Computed values

Within r2SCAN+D3(BJ), a Te<sub>Hf</sub><sup>0</sup> center in TiHfSe<sub>3</sub>Te (P2<sub>1</sub>/m, No. 11) (supercell size: 24 atoms) is found to have a mean outward relaxation of the nearest neighbours around the defect of 0.081 Å and a maximum change in position of a host atom of 0.142 Å.
Br substituting for S (site 1 of 2) in a sheet of ZrTiSnS6 (1 in 24) was studied in TM (remark: doubtful), where its total magnetic moment per cell equals 1 μ_B.
Within LDA+U, a Ti<sub>U</sub> center in UKO<sub>3</sub> (Pm-3m, No. 221) (on 1 of 7 sublattice sites) is found to have a total magnetic moment per cell of 5 μ_B and a largest single-site spin moment (m<sub>max</sub>) of 0.711 μ_B.
Within HSE, Hf2Zr2FeNiAs2 (Pm) (remark: doubtful: it includes the strain energy of another functional's geometry) is found to have a mixing energy relative to Zr<sub>4</sub>FeNiAs<sub>2</sub> and Hf<sub>4</sub>FeNiAs<sub>2</sub> in the Pm structure of 0.708 meV/atom.
Within r²SCAN, a (001) film of LiCaAs (about 8 Å thick, with Sr for the outermost Ca) is found to have a VBM depth below vacuum of 2.12 eV.
A (0001) slab of ZnMg<sub>4</sub>Ca<sub>2</sub> (around 15 Å in thickness, indices relative to the ordered structure's axes, outermost Mg exchanged for Ag) was studied in LDA, where its electron work function equals 4.11 eV.
A v<sub>Rh</sub><sup>0</sup> center (next to 2 Ga, 8 Rh and 2 V) in GaRh<sub>6</sub>V (P4/mmm, No. 123) (supercell size: 32 atoms) was studied in r²SCAN, where its mean outward relaxation of the nearest neighbours around the defect equals -0.025 Å and its maximum change in position of a host atom equals 0.062 Å.
A Ga<sub>Au</sub> center (8-fold site) in Ag<sub>2</sub>Au<sub>9</sub>Sr<sub>3</sub> (C2/m, No. 12) (on 1 of 18 sublattice sites) was studied in HSE, where its density of states N(E) averaged over approximately E<sub>F</sub> ± 0.4 eV equals 0.275 states/eV per atom.
Within r²SCAN, the (100) face of CaCs<sub>2</sub>I<sub>4</sub> (I4/mmm, No. 139) (9.1-Å-thick slab) is found to have a VBM depth below vacuum of 5.53 eV.
The (311) face of alpha-CaF<sub>2</sub> (16.3-Å-thick slab) was studied in HISS, where its VBM depth below vacuum equals 9.68 eV. In experiments on CaF2 (Fm-3m), the ionisation energy is 11.96 eV (printed as work function, counted from valence band top).
AgBF<sub>5</sub> (P4/n, No. 85) was studied in SevenNet-l3i5 (machine-learned potential), where its enthalpy of formation equals -2.15 eV/atom.
Within PET-MAD-S 1.6+D3(BJ) (machine-learned potential), ZrHf<sub>2</sub>S<sub>4</sub>Se<sub>2</sub> (C2, No. 5) is found to have a VRH shear modulus G of 21.66 GPa, a polycrystalline Young's modulus (Hill) of 53.54 GPa and a VRH Poisson's ratio of 0.236.
Within r²SCAN, the (100) face of Zn<sub>4</sub>CdS<sub>2</sub>Se<sub>3</sub> (Imm2, No. 44) (3.9-Å-thick slab) is found to have a surface energy γ of 0.36 J m-2.
A Pb<sub>As</sub> center in Bi<sub>2</sub>AuAs (R3m, No. 160) (on 1 of 7 sublattice sites) was studied in optPBE-vdW, where its density of states N(E) averaged over approximately E<sub>F</sub> ± 0.4 eV equals 0.458 states/eV per atom.
Within GGA-PBEsol, a (100) slab of In<sub>3</sub>Zn<sub>2</sub> (thickness: approx. 11 Å) is found to have a density of states N(E) averaged over approximately E<sub>F</sub> ± 0.2 eV of 0.450 states/eV per atom.
IrRb<sub>4</sub>O<sub>4</sub> (I4/m, No. 87) was studied in GGA-PBEsol (remark: not the ground state), where its atomic volume equals 20.6 Å^3/atom.
Within r²SCAN, a neutral Al-on-Cr antisite in CrFe2Al (P4/mmm) (32-atom cell) (remark: doubtful) is found to have a mean outward relaxation of the nearest neighbours around the defect of 0.022 Å and a maximum change in position of a host atom of 0.033 Å.
Within r²SCAN, Sr2AuCu3Sn4 (P-4m2) is found to have a length of lattice vector a of 4.594 Å and a unit-cell parameter c of 10.81 Å.
Within GGA-PBEsol, an Y<sub>In</sub> center in InS (Pnnm, No. 58) (on 1 of 16 sublattice sites) (remark: doubtful: it relaxed to a cell whose proportions differ from the given one's by over 8%) is found to have an energy of substitution of -2.36 eV.
Cu<sub>3</sub>Ni<sub>2</sub>Sc<sub>3</sub> (P-62m, No. 189) was studied in OFR2, where its density of states N(E) averaged over approximately E<sub>F</sub> ± 0.4 eV equals 0.709 states/eV per atom.
The (001) face of AgNO<sub>3</sub> (P2<sub>1</sub>2<sub>1</sub>2, No. 18) (5.1-Å-thick slab) was studied in HSEsol, where its calculated E<sub>g</sub> (direct) equals 4.656 eV.
Within GGA-PBEsol, a (110) slab of Y<sub>2</sub>MgCa (~8 Å thick, indexed on the ordered crystal's axes) is found to have a length of lattice vector a of 5.282 Å, a lattice parameter b of 8.885 Å, an average nearest-neighbour interatomic distance of 3.269 Å and a thickness t measured between outermost atomic centres of 5.543 Å.
Within HSE, the (100) surface of Ni7GaAs2 (I4/mmm) (5.4 Å film) (remark: doubtful: the cells may differ in a second way, such as a distortion that only some of them made, so their differences needn't come from the stated change) is found to have an electron work function of 4.49 eV.
Within HISS, a V<sub>S</sub><sup>0</sup> center (site 6 of 8) in MoWZr<sub>2</sub>S<sub>8</sub> (Pm, No. 6) (supercell size: 24 atoms) (remark: doubtful: the average over energy may be far from the value at the Fermi level itself, and can even change the other way) is found to have a density of states N(E) averaged over approximately E<sub>F</sub> ± 0.4 eV of 0.213 states/eV per atom.